Calculated properties

hydroxylated wurtzite ZnO(0001), with 5.6 bridging OH per nm², surface Zn atom (bonded to 4 O; 1.4 Å below the adsorbate-free surface's top heavy atom) beside the adsorbed product of the step O-ZnEt* + OH → O-Zn(OH)* + Et (earlier: ZnEt2 binds at O-H and loses Et as C2H6), coverage 0.92 per nm²; r²SCAN on r²SCAN+rVV10 geometries (remark: the slab has an unscreened polarization field; the product may have lower forms); Bader atomic charge q(Zn) in the electronic ground state 1.28 e; final-state Bader charge of Zn, including the core-hole charge 1.84 e